## amorphous SiO₂ with 4.1 OH/nm², reaction O-H* + Mo(NtBu)2(NMe2)2 → O-Mo(NtBu)(NHtBu)(NMe2)2* (Mo(NtBu)2(NMe2)2 = bis(tert-butylimido)bis(dimethylamido)molybdenum), surface cell area 1.45 nm², p = 10 Pa
transition-state theory on rev-vdW-DF2//r2SCAN+rVV10 results
remark: this method missed its lab check on sticking probabilities; a lower path may exist; one patch of a glass that a learned potential made; the adsorbed and transition states count from slightly different forms of the surface; the reference surface relaxed to a lower form; the slab has a lower form; with estimated vibrations
log10 k_fwd (k_fwd in s⁻¹, adsorbed reactant) at 250 °C: 8.5

## amorphous Si₃N₄ with 4.3×10¹⁴ cm⁻² NH₂ and 4.3×10¹⁴ cm⁻² NH, reaction N-H* + MoO2Cl2 → N-MoO2Cl* + HCl at a full inhibitor layer of butylamine (bound by BuNH2 → C4H11N*; 1.7 per nm²), surface cell area 1.16 nm², p = 10 Pa
transition-state theory on optB88-vdW//r2SCAN+rVV10 results
remark: not checked against measurements; an unconfirmed saddle; its edge-sharing tetrahedra may be unusually reactive; one patch of a glass that a learned potential made; the slab has a lower form; with estimated vibrations
log10 k_fwd (k_fwd in s⁻¹, adsorbed reactant) at 400 °C: 9.0

## amorphous HfO₂ with 6.7 OH/nm², reaction [CH3S]* + Hf(NMe2)4 → NMe2* + [CH3S]Hf(NMe2)3 (Hf(NMe2)4 = tetrakis(dimethylamido)hafnium) at a full inhibitor layer of methanethiol (bound by MeSH + OH* → CH3S* + H2O; 3.3 per nm²), less one molecule per cell,, surface cell area 1.19 nm², p = 10 Pa
transition-state theory on HSE06-D3(BJ)//r2SCAN+rVV10 results
remark: not checked against measurements; from a constrained structure, not a true saddle; one patch of a glass that a learned potential made; the products lie above the transition state; with estimated vibrations
log10 k_fwd (k_fwd in s⁻¹, adsorbed reactant) at 250 °C: 5.5

## amorphous Al₂O₃ with 7.2 OH/nm², reaction O-H* + Si2H6 → O-SiH2(SiH3)* + H2, surface cell area 1.11 nm², p = 10 Pa
transition-state theory on optB88-vdW//r2SCAN+rVV10 results
remark: r2SCAN+rVV10 missed its lab check on sticking probabilities; includes a surface proton's move; one patch of a glass that a learned potential made; the slab has a lower form; with estimated vibrations
log10 k_fwd (k_fwd in s⁻¹, adsorbed reactant) at 250 °C: 2.2